Simulation summary

We ran SevenNet-0+D3(BJ) (machine-learned potential) on tetragonal SnO<sub>2</sub> (I4/m) and found that its formation energy is -1.69 eV per atom. Experiment gives SnO2 (P42/mnm) a formation enthalpy of -577.6 kJ/mol, or -1.995 eV/atom (298 K).
We ran GGA-PBEsol on rhombohedral Sc<sub>2</sub>AsSe (R-3m) (constrained to the Sc<sub>2</sub>AsS lattice) and found that its resistivity from phonons at 300 K (in the basal plane) is 14.19 μΩ cm, its resistivity from phonons at 300 K (along c) is 15.09 μΩ cm, its electron-phonon coupling constant λ is 0.278 and its electrons' mean free path at 300 K is 9.416 nm.